Calculated properties

Compound; Symmetry; System; Theory; Result
Bi₂WO₆; P4₂/mnm, tetragonal; -; HSE06 with spin–orbit coupling; "undoped conductivity over relaxation time (a, 900 K) 1.9e-05 ×10¹⁸ per Ω m s; undoped conductivity over relaxation time (c, 900 K) 3.3e-05 ×10¹⁸ per Ω m s"
Cu₂HgSiTe₃S; Cm, monoclinic; Co on the Cu site (CoCu); HSE06 hybrid DFT; "transition level above valence band (+1/0) 0.40 eV; transition level below conduction band (+1/0) 0.38 eV"